SCAN gives B2 NbRu (Pm$\bar{3}$m, no. 221) an enthalpy of formation of -0.18 eV/atom.